{"compound": "Fe4Ni5", "space_group": "I4/mmm, no. 139", "method": "DFT-r2SCAN", "unscreened plasma energy of free electrons [eV]": 6.41, "least unscreened plasma energy over polarisations [eV]": 6.30, "lowest plasmon [eV]": 12.19, "plasmonic quality −ε1/ε2 at 633 nm": 0.15, "sunlight absorbed by an opaque piece [%]": 34, "daylight through a 10 nm film [%]": 16}
{"compound": "Cs2NpNb3O12", "space_group": "R-3m, no. 166", "method": "r2SCAN shifted to the HSE06 gap + SOC", "refractive index at long wavelengths": 2.14, "electronic permittivity": 4.57, "refractive index at 589 nm": 2.24, "birefringence at long wavelengths": 0.051, "birefringence at 589 nm": 0.042, "onset of direct absorption at 1 per μm [eV]": 2.69}